1. wurtzite GaN (#186), Fe dopant on a Ga site (Fe<sub>Ga</sub>), charge 0, spin 5/2, about C3v symmetry, nucleus: Ga with 4 N at 1.95 Å, 3.18 Å from the atom with the most spin, mean of 3 alike: r2SCAN on HSE06 geometries C<sub>Q</sub>(⁶⁹Ga) 2.38 MHz, spin density integrated over the atom's Voronoi cell 0.010 electrons
2. β-Ga<sub>2</sub>O<sub>3</sub>, Ge dopant on a Ga site complexed with a vacancy on the Ga sublattice (Ge<sub>Ga</sub>–V<sub>Ga</sub>), charge -1, spin 1/2, on the Ga site with 4 O at a mean 1.84 Å and the Ga site with 4 O at a mean 1.84 Å, about Cs symmetry, nucleus: Ga with 4 O at 1.84 Å, 4.23 Å from the atom with the most spin: DD-PBE0 on HSE06 geometries (remark: this charge is never the stable one) C<sub>Q</sub>(⁶⁹Ga) 18.0 MHz, spin density integrated over the atom's Voronoi cell 0.004 electrons
3. monoclinic InGaZnO<sub>4</sub> (#10), Si dopant on a Ga site complexed with a vacancy on the In sublattice (Si<sub>Ga</sub>–V<sub>In</sub>), Ga and Zn ordered in rows, charge -1, spin 1/2, on the In site with 6 O at a mean 2.19 Å, about C1 symmetry, nucleus: Ga with 5 O at 1.87 to 2.15 Å, 4.79 Å from the atom with the most spin: r2SCAN on HSE06 geometries (remark: the sign means little, as η is near 1) C<sub>Q</sub>(⁶⁹Ga) -7.22 MHz